Calculated properties

Within DFT-PBEsol, cubic NiAg₃ in Pm-3m, cubic is found to have a volumetric mass density of 10.54 g/cc, a mean nearest-neighbour (NN) spacing of 2.771 Å, a unit-cell edge length a of 3.919 Å and a ⟨dNN⟩ (Ni site, 12-fold coordination) of 2.771 Å.

trigonal TaSiCSn in P3m1, trigonal was studied in rev-vdW-DF2, where its volumetric mass density equals 8.388 g/cc, its mean nearest-neighbour (NN) spacing equals 2.214 Å, its unit-cell edge length a equals 3.167 Å, its unit-cell edge length c equals 15.49 Å and its mean distance between the Ta site and its first-shell neighbors equals 2.949 Å.

tetragonal MoCoAl₂ in P4/mmm, tetragonal was studied in DFT-PBE, where its volumetric mass density equals 6.441 g/cc, its mean nearest-neighbour (NN) spacing equals 2.530 Å, its unit-cell edge length a equals 2.770 Å, its unit-cell edge length c equals 7.016 Å and its ⟨dNN⟩ (Mo site, 8-fold coordination) equals 2.798 Å.

monoclinic Ti₂AlN₃ in C2/m, monoclinic was studied in DFT-r2SCAN, where its volumetric mass density equals 4.976 g/cc, its mean nearest-neighbour (NN) spacing equals 2.032 Å, its unit-cell edge length a equals 9.362 Å, its unit-cell edge length b equals 4.181 Å, its unit-cell edge length c equals 5.912 Å and its conventional unit-cell parameter β equals 108.2 deg.